DFT results

Cs2TiO(P2O7) in P212121
functional: r2SCAN meta-GGA
nearest neighbours (P–O): 1.49 Å
nearest neighbours (Ti–O): 1.65 Å
nearest neighbours (Cs–O): 3.00 Å

VHg2RbBr8 in P-1
functional: r²SCAN+rVV10
formation energy: -0.97 eV per atom

IrV2N in R-3m
functional: r2SCAN meta-GGA
mean Bader basin volume (V): 8.4 Å³
mean Bader basin volume (Ir): 19.0 Å³
mean Bader basin volume (N): 9.1 Å³

Fe4SrSi6 in I-42m
functional: r2SCAN meta-GGA
largest spin moment within a sphere: 1.18 μB
best other order less best altermagnet: -33 meV per magnetic atom